Calculated properties

tetragonal ScAg2 in I4/mmm, (1 1 0) surface plane
functional: PET-MAD
machine learning force field (MLFF) energy of nondissociative H2O adsorption at MLFF-relaxed geometries: -1.10 eV